DFT results

potassium lead tribromide [R3̄c] was studied in HSE06, where its volume equals 38.8 A^3/atom.
intermetallic Au₄Ag₂In₃ [C2/m] was studied in PET-OMAD-S (machine-learned potential), where its heat of formation equals -0.12 eV/atom.
Within PBEsol, ordered Sc₃Sn₀.₅Ge₀.₅Se₂ [C2/m] is found to have a volume of 20.6 A^3/atom.
Within HSE06+D3, C₁₂H₁₀Cl₂HgN₂O₄ [P1̄] (-1.5% isotropic strain within the (001) plane) is found to have a computed energy band gap of 3.69 eV.
ordered Ba₅N₂Se₀.₅S₁.₅ [P1] was studied in HSE06, where its mass density equals 4.780 g/cm3, its mean nearest-neighbour distance equals 2.694 Å, its cell parameter a equals 7.986 Å, its b lattice parameter equals 8.002 Å, its lattice constant c equals 10.13 Å and its average distance from the Ba site to its first coordination shell equals 3.052 Å.
alpha-PbO2-type stannic oxide [Pbcn] (-3% isotropic strain within the (100) plane) was studied in SCAN, where its CBM effective mass equals 0.21 m₀. Experimentally, unstrained SnO2 (P42/mnm) has an electron mass of 0.3 m_e (density-of-states).
Within optB86b-vdW, Ti2TaV3C4 [P-3m1] is found to have a density of electronic states g(E) within roughly 0.2 eV on either side of the Fermi level of 0.539 states/eV per atom, a spin polarisation near the Fermi level of 4.96 % and a largest local spin magnetic moment μ_spin of 0.640 μB.
Cd2Zn3S3Se2 [R3m] was studied in SevenNet-l3i5 (machine-learned potential), where its volume equals 24.0 A^3/atom.